Computed values

According to r2SCAN+rVV10, Cu(111) + 9.1 O/nm² (adsorbed on the bare surface) (0.66 nm² surface cell) (remark: a rebuilt layer, which a real surface needn't reach; from a provisional projection) has a mean ICOHP of the intact back bonds to Cu before the modification (surface Cu bonded to 1 O of the added atoms) of -0.83 eV and a mean ICOHP of the intact back bonds to Cu after the modification (surface Cu bonded to 1 O of the added atoms) of -0.72 eV.